DFT results

amorphous InGaZnO4, O atom (bonded to 1 In, 2 Ga and 1 Zn; 2.92 Å from the defect) at an O vacancy holding two H (charge 0; as two H on metals; the missing O was bonded to 1 In, 1 Ga and 1 Zn; nearest metals Ga at 1.9 Å, Zn at 2.3 Å, In at 2.5 Å, Ga at 2.8 Å and Ga at 3.1 Å)
functional: LAK on r²SCAN geometries
remark: such values missed their lab check; a learned potential made the glass; includes a lasting rearrangement of the glass; the sign means little, as η is near 1
quadrupole coupling C_Q of ¹⁷O: 3.14 MHz